Task: estimate the DFT-r2SCAN result for the neutral O interstitial in AgPdSr₂ (space group P2₁/m) (32-atom cell, chemical potentials of the pure elements).
Answer: defect formation energy -4.23 eV

Task: estimate the rMS-RPBEl result for Pt7Sn3 (space group C2/m) (remark: doubtful: it includes the strain energy of another functional's geometry).
Answer: energy of formation -0.37 eV per atom

Q: What does DFT-PBEsol give for As-site Ge in LiSeAsS (space group Cm) (1 out of 8) (remark: doubtful: the cell's symmetry or starting geometry may have kept it from a lower structure)?
A: The mean distance from the doped site to its nearest neighbour is 2.224 Å.

Task: estimate the DFT-PBEsol result for Ga₃InZn₄Zr₈ (space group Immm).
Answer: density of states within about 0.4 eV of the Fermi level 0.704 states/eV per atom and energy of mixing from Zr2ZnIn and Zr2ZnGa in the I4/mmm structure 2.470 meV/atom

Q: What does DFT-r2SCAN give for Au substituting for Ag in AgCu7 (space group Cmmm) (1 in 4)?
A: The substitution energy is -0.54 eV.

Q: What does GLLB-SC give for Cd₂PbSeTe₂ (space group Cm)?
A: The calculated band gap is 2.19 eV.

Task: estimate the mBEEF result for the (11-20) surface plane of YLaSeS (space group R3m) (slab thickness = 16.1 Å).
Answer: density of states within about 0.2 eV of the Fermi level 0.602 states/eV per atom

Q: What does TPSS give for Mo₃BaSe₃ (space group P6₃/m)?
A: The calculated band gap is 0.00 eV.

Q: What does MS1 give for Si substituting for Sb in Hf2CSb (space group R-3m) (1 in 7)?
A: The density of states within about 0.4 eV of the Fermi level is 0.538 states/eV per atom.

Task: estimate the PET-OMat-S (machine-learned potential) result for the (100) surface of Ba3Pb5 (space group Cmcm) (11.1 Å film).
Answer: surface energy 0.37 J/m²

Task: estimate the DFT-HSE06 result for TiSc₄As₅ (space group I4/m) (remark: doubtful: it includes the strain energy of another functional's geometry).
Answer: energy of formation -1.46 eV per atom

Task: estimate the DFT-PBEsol result for the (10-10) surface plane of Ni₂Nb (space group P6₃/mmc) (slab thickness = 12.3 Å).
Answer: surface energy 2.65 J/m²

Task: estimate the SOGGA result for the (010) surface plane of CdGe₂O₅ (space group P-1) (slab thickness = 9.9 Å).
Answer: ionization potential 6.62 eV

Task: estimate the PBEsol+DMFT result for Cu-site Zn in CuRh₂Si (space group Fm-3m) (1 out of 8).
Answer: largest lasting moment of a d shell in the paramagnet 0.034 μB and largest instantaneous moment of a d shell 1.153 μB

Q: What does N12 give for the (100) surface plane of MoTa₂ (space group C2/m) (slab thickness = 8.0 Å)?
A: The work function is 3.65 eV.

Task: estimate the DFT-r2SCAN result for Cr₈V₃Ti (space group P-4m2).
Answer: density 6.843 g/cm³, mean distance to the nearest neighbour 2.488 Å, mean distance from Ti to its 16 nearest neighbours 2.811 Å and mean distance from V to its 16 nearest neighbours 2.802 Å

Q: What does DFT-PBEsol give for Ga₂In₃P₅ (space group Imm2)?
A: The hole mass (harmonic mean over directions) is 0.158 m_e, the shear modulus (Hill average) is 38.79 GPa, the Young's modulus (Hill average) is 98.85 GPa, the Poisson's ratio (Hill average) is 0.274 and the Vickers hardness (empirical estimate) is 5.857 GPa.

Task: estimate the r2SCAN+rVV10 result for SnGeS2Se2 (space group P21/m).
Answer: lattice constant a 6.292 Å, lattice constant b 3.631 Å, lattice constant c 12.10 Å, density 4.965 g/cm³, mean distance to the nearest neighbour 2.508 Å and β of the conventional cell 90.37 °

Task: estimate the DFT-r2SCAN result for the (100) surface plane of ZnNiCoTi (space group I-4m2) (slab thickness = 3.8 Å).
Answer: surface energy 2.24 J/m²

Task: estimate the DFT-PBEsol result for the (100) surface plane of CoRuSc₆ (space group I4/mmm) (slab thickness = 6.7 Å).
Answer: mean distance to the nearest neighbour 2.729 Å, distance between the film's outermost nuclei 4.484 Å and shortest distance between two atoms 2.514 Å

Task: estimate the DFT-PBEsol result for the (100) surface of MgSeO4 (space group I-4) (5.4 Å film).
Answer: surface energy 0.37 J/m²

Q: What does DFT (LDA) give for Sn substituting for Ni in NiB (space group Cmcm) (1 in 12) (remark: doubtful: it includes the strain energy of another functional's geometry)?
A: The substitution energy is 5.48 eV.

Q: What does DFT-HSE06 give for P substituting for As (5-fold site) in LaAs5 (space group P21/m) (1 in 30)?
A: The calculated widest gap near the Fermi level is 0.214 eV and the calculated gap between filled and empty levels is 0.214 eV.

Q: What does DFT (LDA) give for a neutral Pd-on-Al antisite in Al₃PdCo₂Zr₃ (space group P31m) (supercell of 27 atoms)?
A: The density of states within about 0.4 eV of the Fermi level is 0.683 states/eV per atom.